At the DLPNO-CCSD(T)/CBS//B3LYP-D4 plus ωB97M-V/SMD solvation with no outer waters level, complex formation in water (C7H6O3 + [MoO4]²⁻ → [MoO3(C7H4O3)(H2O)]²⁻) (ligand, in any protonation state: salicylate) (remark: not checked against measurements, and ωB97M-V/SMD's mean absolute error on binding constants is 9.3 log units) shows a log K_eq at 25 °C of 2.5.
At the DFT (r2SCAN) level, a single absorbed water molecule (intact H₂O or 2 OH) in bulk amorphous Ga-Zn oxide, Ga:Zn = 1:1 (at a site beside a void where it rests at charge 0 as two hydroxyls, with O bonded to Zn at 2.01 Å, Zn at 2.04 Å, Zn at 2.07 Å, and O bonded to Zn at 1.95 Å, Zn at 1.97 Å, Zn at 2.15 Å) (remark: a learned potential made the glass; not checked against measurements, and a related check on crystals missed; one site in one model; includes a lasting rearrangement of the glass) shows a dissociation energy ΔE_diss (intact molecule → two hydroxyls) of -0.79 eV.
At the LAK on r2SCAN geometries level, a Zn atom (bonded to 4 O; 1.98 Å from the defect) at an O vacancy holding one H (charge +1; as H on metal; the missing O was bonded to 1 Ga and 3 Zn; nearest metals Zn at 1.9 Å, Ga at 2.0 Å, Zn at 2.0 Å, Zn at 2.4 Å and Zn at 3.1 Å) in amorphous oxide of Ga and Zn in the atomic ratio 1:5 (remark: such values missed their lab check; a learned potential made the glass; the sign means little, as η is near 1) shows a C_Q (e²qQ/h) of ⁶⁷Zn of -19.8 MHz.
At the hybrid DFT (HSE06) level, a P atom occupying a C lattice site adjacent to a vanadium atom occupying a Si lattice site in 4H-SiC (P6_3mc) (4H polytype, charge +1, spin 1/2, on the quasi-cubic site of C and the quasi-cubic site of Si, about Cs symmetry, nucleus: P with 3 Si at 2.17 Å and 1 V at 2.31 Å, part of the defect, 2.31 Å from the atom with the most spin) shows a spin density integrated over the atom's Voronoi cell of -0.005 electrons, a l = 0 projected spin population in the atom's PAW sphere of -0.004 electrons, a p-orbital spin population in the atom's PAW sphere of -0.014 electrons and an integrated d spin density inside the atomic PAW sphere of 0.006 electrons.
At the ωB97X-D3(BJ) level, the gas-phase formation of GeHI3 and H2 from GeH2I2 and HI by protonolysis shows an activation entropy at 298 K and 1 bar relative to the separated reactants on the singlet surface of -133.0 J/(mol K) and a ΔE_ZPE (singlet TS minus separated reactants) of 0.7 kJ/mol.
At the DFT (r2SCAN) level, a single Br atom inserted into amorphous Ti42Si8N50 (in one cell, at the highest saddle of the easiest endless path, with nearby atoms Ti 2.33, Si 2.39, Ti 2.49, Ti 2.55, N 2.60, N 2.65, N 2.66 Å away, without zero-point energy) (remark: not checked against measurements; an unconverged hop may be higher; for H in metallic glasses such barriers are mostly above the measured ones; a learned potential made the glass) shows a permeation activation energy (per atom, referenced to gas-phase Br2) of 3.85 eV.
According to PBEsol ΔSCF on r2SCAN+rVV10 geometries, a surface Cu atom (bonded to 9 Cu, and to O of the adsorbate; 0.2 Å above the adsorbate-free surface's top heavy atom; one of 2 alike) beside intact adsorbed Hf(OtBu)4 on bare (111)-oriented copper surface (adsorbate coverage of 0.67 per nm²) (remark: its lab check passed, but had no case like this) has a BE(Cu 2p3/2) relative to the Fermi edge with single-line experimental calibration of 932.40 eV and a copper 2p3/2 core-electron binding energy shift (ΔCEBE) from the same level in the substrate of -0.41 eV.
According to DFT (r2SCAN), interstitial O at the coincidence interface of C54 TiSi2(001) with N-terminated wurtzite AlN(000-1) (energetically most stable site, solute density 1 per 0.79 nm², commensurate at 4:9 surface cells, rotated through 0.1°, AlN lattice strained by 2.5% and 1.9%, axes labelled so a < b < c) (remark: an idealized interface, with no sites tried inside the AlN) has a distance from the O solute to the nearest Si atom of 1.69 Å, a distance from the O solute to the nearest Ti atom of 2.00 Å, an O solute charge from Bader analysis of -1.55 e and a Voronoi volume of the O solute of 10.6 Å³.
At the HSE06 on r2SCAN+rVV10 geometries level, layered hexagonal (held flat) GaN with Mg on 8.33% of the cation sites and Si on 8.33% of the cation sites (clamped to the wurtzite phase's (0001) plane at -2% biaxial strain, one quasi-random Ga40Mg4Si4N48 cell) (remark: this method missed its lab check) shows a theoretical band-gap energy (counting any defect levels) of 3.15 eV.
According to r2SCAN+rVV10, a free-standing rutile (P42/mnm) TiO2(110) slab with 6 cation layers ((2×1) supercell, clean surfaces, 2 N_O + 1 V_O per 38 Å², dopants in the outermost cation layer) (remark: not checked against measurements) has a dopant solution energy referenced to NH3 (taken up) and H2O (released) of 2.501 eV per N and a change in vacuum-level offset upon doping (face nearer the dopants minus far face) of -0.80 eV.
At the RPBE//rev-vdW-DF2 level, the reaction Mo(PhEt)2* → Mo(cyclo[C(CHCH3)CHCHCHCHCH])(PhEt)* + H* on Mo(321) precovered with 9.0 NH per nm² (1.67 nm² cell, PhEt: ethylbenzene) (remark: the layer rearranges into a higher form than its reference, and a lower one may exist; the search may have missed a lower arrangement of the layer; it binds differently on the clean surface) shows a change in transition-state energy from the clean surface, with both energies relative to the gas of 6.62 eV.
At the HSE06 on r2SCAN geometries level, an O atom (bonded to 2 Ga and 1 Zn; 2.53 Å from the defect) at an O vacancy holding one H (charge -1; as H on metal; the missing O was bonded to 2 Ga and 1 Zn; nearest metals Ga at 1.4 Å, Ga at 2.1 Å, Zn at 2.6 Å, Ga at 2.9 Å and Ga at 3.1 Å) in amorphous 1:2:1 indium-gallium-zinc oxide (remark: such values missed their lab check; a learned potential made the glass; it may ionize in a larger cell; metals trap two of the electrons, and in HSE06 such forms are almost never as stable as charge +1) shows a ¹⁷O C_Q of 5.24 MHz.
According to r2SCAN+rVV10, the band of the O-H stretch of weakly hydrogen-bonded OH bonded to two Al (the higher in wavenumber of 2 such; one mode per cell) at the reacting site before the step O-SiMe3* + Al2Me6 → O-Al2Me5* + SiMe4 (earlier: SiMe3(NMe2) binds at O-H and loses NMe2 as HNMe2) on hydroxylated α-Al2O3(0001) surface with 15.3 bridging OH groups per nm² (computational cell 1.4 nm² in area) has a mean internuclear distance r of the bonds taking part in the stretch of 0.955 Å, an axial component of the bond's Cartesian interatomic force constant of 51.3 eV/Å² and a d(H···C) of 2.22 Å.
At the r2SCAN+rVV10 level, wurtzite ZnO with substitutional Na on 8.33% of cations, charge-compensated by O vacancies on 4.17% of the O sublattice (zero stress, single Zn44Na4O46 SQS, homogeneous polarization switching via the nonpolar h-BN-like phase) shows a transition-state volume per cation of 22.81 Å³, a c/a ratio at the transition state of 1.288 and a theoretical band-gap energy (at the transition state) of 1.00 eV.
At the LAK on r2SCAN geometries level, an In atom (bonded to 6 O at 2.11 to 2.29 Å) (the lower in coupling of 2 such) in amorphous oxide of In and Ga in the atomic ratio 1:2 (pristine structure from quench run 5) (remark: such values missed their lab check, which had only other elements; a learned potential made the glass) shows a QCC C_Q for In-115 of -131 MHz.
At the DFT (r2SCAN) level, the (C_Si + Ge_Si) complex in quartz (SiO2) (P3_221) (spin-polarized, total moment 0 μB at charge state 0 and 1 μB at charge state -1) (remark: one charge is never the lowest (negative U); one vibration describes it poorly; from an extrapolated curve; such values missed their lab check) shows a Huang–Rhys S of the final charge state -1 after a vertical transition at the geometry of charge state 0 of 80.
According to DFT (r2SCAN), vacancy-mediated migration of Re in RhAl (Pm-3m) (occupying the Al lattice site, associated with a missing Al atom) (remark: not checked against measurements) has a solute–vacancy binding energy (positive = attractive) of 0.07 eV.
According to PBEsol ΔSCF on r2SCAN geometries, an Al atom (bonded to 1 F at 1.95 Å and 8 Ti at 2.72 to 3.19 Å; bonded to the added F; in the electrode's outer plane) at F on O's site (1.8 Å into the amorphous HfO2 from the electrode's outer plane) in a stack of amorphous HfO2 between Ti3AlC(001) electrodes (remark: atoms' shifts narrowly missed their lab check; one small model of the interface; the stack's own moments are left out; the frozen core made Al's shifts 12% off in test molecules) has a ΔBE of Al 2p (reference: mean line inside the electrode, defect absent) of 0.78 eV, an initial-state component of the Al 2p binding-energy shift, referenced to the average peak position inside the electrode in the defect-free structure of 0.84 eV and a final-state (FS) part of the aluminum 2p photoemission shift from the average line inside the electrode before the defect is introduced of -0.06 eV.
According to rev-vdW-DF2, Ir in place of one Si atom 2.7 Å below the Si-terminated IrSi(011) surface (axes b < a < c) (remark: this method missed its lab check on pure metals; a whole plane shifted sideways, so it may depend on the slab's size) has an E_f(Ir_Si) with respect to solid Ir and Si of 3.53 eV.
According to HISS, an N vacancy plus H close to the interface between HfO2 and the (0001) face of GaN (depth 1.5 Å in the GaN, Ga-polar (0001) face against HfO2, interface 1) (remark: one site in one model; the defect moves or rebonds away from this site; includes a wider rearrangement of the stack; its depth differs with its charge; not checked against measurements) has a hydrogen binding energy referenced to the isolated atom in the n-type limit (Fermi energy at the CBM of GaN, positive if favorable) of 1.97 eV.
At the DFT-PBEsol level, a single Ru adatom at a square-microfaceted A step of Ru(0001) whose edge has Al in every third site (remark: the same calculation in r2SCAN+rVV10 missed its lab check on barriers; the added element's arrangement is assumed) shows an Ehrlich-Schwoebel (ES) barrier, exchange mechanism, as descent saddle minus terrace saddle of -0.054 eV.
At the hybrid DFT (HSE06) level, Rh on Pb's site in tetragonal PbTiO3 (P4mm) (with the pure elements as reservoirs) (remark: a hybrid suits this metal reservoir poorly; not checked against measurements) shows a formation energy ΔE_f with the Fermi level at the center of the bandgap of 1.88 eV, an energetically most favorable charge state, Fermi level halfway between VBM and CBM of -1 e, a formation energy E_f of the defect with charge +1 for a Fermi level at the top of the valence band of 1.17 eV, a formation energy E_f of the defect with charge 0 for a Fermi level at the top of the valence band of 2.00 eV and a formation energy E_f of the defect with charge -1 for a Fermi level at the top of the valence band of 3.43 eV.
According to HSE06 on r2SCAN geometries, an O atom (bonded to 2 Ga and 1 Zn; 3.13 Å from the defect) at interstitial H (charge -1; as a hydroxyl; nearest metals Zn at 2.3 Å, Ga at 2.5 Å, In at 2.7 Å, In at 3.0 Å and Ga at 3.1 Å) in amorphous 2:3:1 indium-gallium-zinc oxide (remark: such values missed their lab check; a learned potential made the glass; it may ionize in a larger cell; metals trap two of the electrons, and in HSE06 such forms are almost never as stable as charge +1; includes a lasting rearrangement of the glass) has a ¹⁷O C_Q of 5.76 MHz.
According to rev-vdW-DF2//r2SCAN+rVV10, the reaction InCl(g) → InCl* (adsorption of a growth species) on clean InP(001)-2×4 with mixed dimers (simulation box cross-sectional area: 2.77 nm2) (remark: not checked against measurements) has an adsorption energy (negative = exothermic) of -1.31 eV.
At the hybrid DFT (HSE06) level, F on N's site next to Sc on Ga's site in wurtzite GaN (P63mc) (in its lowest form at each charge) (remark: not checked against measurements) shows a lowest principal value of the elastic dipole tensor for q = +2, E_F = E_VBM (positive = expansive) of 8.2 eV, an elastic dipole P_mid (intermediate eigenvalue, positive for outward expansion of the crystal), charge +2, E_F = VBM of 16.6 eV and a maximum eigenvalue of the elastic dipole tensor P_ij for q = +2 and E_F = E_VBM (positive = expansive) of 17.1 eV.
According to hybrid DFT (HSE06), Mg on Al's site next to Y on Al's site in wurtzite AlN (P63mc) (in its lowest form at each charge) (remark: not checked against measurements) has a (+1/0) CTL above the VBM of 0.09 eV, a pressure coefficient of the (+1/0) transition level relative to the valence band maximum of -3 meV/GPa and a pressure derivative of the (+1/0) level depth below the conduction-band minimum of 46 meV/GPa.
At the transition-state theory on rev-vdW-DF2//r2SCAN+rVV10 level, the etch step (*Ge)SiH2Cl + H2O(g) → *GeH + SiH2Cl(OH)(g) (H2O breaking the last Si-Ge back bond) on Ge(111), with one H on each top Ge atom (1.25 nm² cell) (remark: r2SCAN+rVV10 missed its lab check on barriers) shows a log₁₀ of the barrier-crossing rate (s⁻¹ per free site) from the gas phase at 25 °C and 1 Torr of -13.9, a log₁₀ of the barrier-crossing rate (s⁻¹ per free site) from the gas phase at 250 °C and 1 Torr of -7.3, a log₁₀ of the barrier-crossing rate (s⁻¹ per free site) from the gas phase at 600 °C and 1 Torr of -3.7 and a log₁₀ of the surface reaction rate constant k (s⁻¹) from the adsorbed state at 25 °C of -7.2.
At the r2SCAN ΔSCF on r2SCAN+rVV10 geometries level, an O atom (bonded to H and C, and to Ta of the surface) of intact adsorbed EtOH on a-Ta2O5 (4.7 OH/nm²) (adsorbate coverage of 0.79 per nm²) (remark: not checked against measurements; one small patch, and a learned potential made the glass; the surface is metastable, as it has a lower form) shows a core-level O 1s binding-energy shift relative to O bonded to H and C in gaseous EtOH of -0.35 eV, an initial-state part of the O 1s shift (relative to O bonded to H and C in gaseous EtOH) of 1.64 eV and a final-state (screening) part of the O 1s shift (relative to O bonded to H and C in gaseous EtOH) of -1.99 eV.
According to transition-state theory on HSE06-D3(BJ) on r2SCAN+rVV10 geometries, a single Br atom on free-standing monolayer 1H-WS2 with two S vacancies, one per face, as close together as possible (remark: not checked against measurements; bonds of the sheet break open; new bonds form within the sheet; an electronic state is unsure; the atom probably desorbs more easily than it passes; rough, by a factor of ten or more; no tunnelling) has a log10 of the hopping rate in 1/s over the barrier through the sheet, from the landing position at 25 °C of -61.8 and a log10 of the hopping rate in 1/s over the barrier through the sheet, from the landing position at 400 °C of -20.5.
At the harmonic transition-state theory on r2SCAN+rVV10//rev-vdW-DF2 level, SiH2Cl2* → SiHCl2* + H* on a RuSi(110) slab (CsCl type, Ru/Si-terminated) with a preadsorbed Cl coverage of 7.2 nm⁻² (slab area 0.97 × 10⁻¹⁴ cm² per cell) (remark: the same calculation in rev-vdW-DF2 missed its lab check on clean surfaces' barriers; the layer rearranges into a higher form than its reference, and a lower one may exist; an adsorbed state may be short-lived; the surface itself rearranges) shows a log10 of the reverse reaction rate per site in s⁻¹ at unit coverages and 300 °C of 9.4.
At the DD-PBE0 on HSE06 geometries level, the (Si_B + V_N) complex in hexagonal BN (in the -1 charge state with spin 1/2, roughly C2 point symmetry, at the measured lattice) shows a total net spin on boron atoms of 0.44 electrons, a total net spin on nitrogen atoms of 0.18 electrons and a total net spin on silicon atoms of 0.38 electrons.
At the r2SCAN with semicore states level, an In atom (bonded to 5 O at 2.08 to 2.21 Å) in amorphous 3:1:1 indium-gallium-zinc oxide (pristine structure from quench run 8) (remark: such values missed their lab check, which had only other elements; a learned potential made the glass) shows a QCC C_Q for In-115 of 314 MHz.